Simulation summary

transition-state theory on r2SCAN+rVV10 run on clean Cu(111), reaction Ru(chd)(CO)3 → Ru(chd)(CO)2* + CO* (Ru(chd)(CO)3 = tricarbonyl(1,3-cyclohexadiene)ruthenium) at a full inhibitor layer of acetylacetone (enol) (bound by Hacac → C5H7O2* + ½ H2; 2.7 per nm²), less one molecule per cell,, 1.48 nm² cell, gas at 10 Pa (remark: not checked against measurements; the inhibitors move aside, over an unknown barrier; the product can fall back, so it assumes a further step that takes 1 s; with estimated vibrations) finished: log10 of the net turnover frequency in s⁻¹ at 150 °C, neglecting competing reactions = 2.5, log10 of the net turnover frequency in s⁻¹ at 250 °C, neglecting competing reactions = 1.3, log10 of the net turnover frequency in s⁻¹ at 350 °C, neglecting competing reactions = -1.0
transition-state theory on rev-vdW-DF2//r2SCAN+rVV10 run on amorphous SiO2 surface bearing 4.1 OH groups per nm², reaction C4H7O2* + H2O → nPrCOOH + OH* at a full inhibitor layer of butanoic acid (bound by nPrCOOH + OH* → C4H7O2* + H2O; 3.4 per nm²), 1.45 nm² cell, gas at 10 Pa (remark: r2SCAN+rVV10 missed its lab check on layers' densities and losses; a higher saddle may lie on the way; one patch of a glass that a learned potential made; the loss may only thin the layer; the slab has a lower form) finished: log10 of the net turnover frequency in s⁻¹ at 150 °C, neglecting competing reactions = -5.3, log10 of the net turnover frequency in s⁻¹ at 250 °C, neglecting competing reactions = -4.2, log10 of the net turnover frequency in s⁻¹ at 350 °C, neglecting competing reactions = -3.5, log10 of the net turnover frequency in s⁻¹ at 450 °C, neglecting competing reactions = -2.9
transition-state theory on rev-vdW-DF2//r2SCAN+rVV10 run on amorphous HfO2 with 6.7 OH per nm², reaction [C6H5N]H* + LaCp3 → [C6H5N]La(C5H5)2* + CpH (LaCp3 = tris(cyclopentadienyl)lanthanum) at a full inhibitor layer of aniline (bound by aniline + OH* → C6H6N* + H2O; 4.2 per nm²), less one molecule per cell,, 1.19 nm² cell, gas at 10 Pa (remark: not checked against measurements; one patch of a glass that a learned potential made; with estimated vibrations) finished: log10 of the net turnover frequency in s⁻¹ at 150 °C, neglecting competing reactions = -14.7, log10 of the net turnover frequency in s⁻¹ at 250 °C, neglecting competing reactions = -12.4, log10 of the net turnover frequency in s⁻¹ at 350 °C, neglecting competing reactions = -10.9
transition-state theory on optB88-vdW//r2SCAN+rVV10 run on Ru(0001) surface covered by a quarter monolayer of oxygen on hcp sites in a (2×2) pattern, reaction [C6H6N]* + MoO2Cl2 → Cl* + [C6H6N]MoO2Cl* at a full inhibitor layer of aniline (bound by aniline → C6H6N* + ½ H2; 4.0 per nm²), 1.76 nm² cell, gas at 10 Pa (remark: not checked against measurements; from a constrained structure, not a true saddle; the product can fall back, so it assumes a further step that takes 1 s; with estimated vibrations) finished: log10 of the net turnover frequency in s⁻¹ at 250 °C, neglecting competing reactions = -19.3, log10 of the net turnover frequency in s⁻¹ at 400 °C, neglecting competing reactions = -18.0, log10 of the net turnover frequency in s⁻¹ at 550 °C, neglecting competing reactions = -17.1
transition-state theory on optB88-vdW//r2SCAN+rVV10 run on clean W(110), reaction W-[C4H11Si]* + MoCl5 → W-MoCl4* + [C4H11Si]Cl at a full inhibitor layer of butylsilane (bound by SiH3(nBu) → SiC4H11* + ½ H2; 4.7 per nm²), 1.48 nm² cell, gas at 10 Pa (remark: not checked against measurements; from a constrained structure, not a true saddle; other bonds change too; the adsorbed precursor is ionized, so this holds only at about one per cell; the top is only an upper limit; the top may be a constrained point on the way into the layer; with estimated vibrations) finished: log10 of the net turnover frequency in s⁻¹ at 250 °C, neglecting competing reactions = -1.1, log10 of the net turnover frequency in s⁻¹ at 400 °C, neglecting competing reactions = -1.1, log10 of the net turnover frequency in s⁻¹ at 550 °C, neglecting competing reactions = -1.1
transition-state theory on r2SCAN+rVV10 run on clean TiN (100) facet, reaction MoO2Cl2 → MoO2Cl2* (between the inhibitors) at a full inhibitor layer of isopropanol (bound by iPrOH → C3H7O* + ½ H2; 5.0 per nm²), less one molecule per cell,, 1.78 nm² cell, gas at 10 Pa (remark: not checked against measurements; a lower path may exist; from a constrained structure, not a true saddle; the top may be a constrained point on the way into the layer; with estimated vibrations) finished: log10 of the net turnover frequency in s⁻¹ at 250 °C, neglecting competing reactions = 2.6, log10 of the net turnover frequency in s⁻¹ at 400 °C, neglecting competing reactions = 4.1, log10 of the net turnover frequency in s⁻¹ at 550 °C, neglecting competing reactions = 3.8